When a surface Cu atom (bonded to 9 Cu, and to 2 C of the adsorbate; 0.2 Å above the adsorbate-free surface's top heavy atom) beside intact adsorbed C2H4 on bare Cu(111) surface (coverage 1.14 per nm²) is calculated with r²SCAN on r²SCAN+rVV10 geometries, the ground-state Bader charge of Cu is 0.13 e and the Bader charge on core-ionised Cu, counting the hole's positive charge is 0.60 e.